Calculated properties

Na3 Nb1 O8 (I-42m) by r2SCAN -> mean electron effective mass 2.47 electron masses
Mo1 N4 Na2 Si1 (I-4), +1.5% equibiaxial strain in (001) by AM05 -> mean electron effective mass 1.82 electron masses
carbon bisulfide (P42/mnm), P = 0.5 GPa by PBEsol+D3(BJ) -> mean electron effective mass 0.82 electron masses
Ca3 Mg1 N2 P2 Zn2 (Pm) by r2SCAN -> mean electron effective mass 0.75 electron masses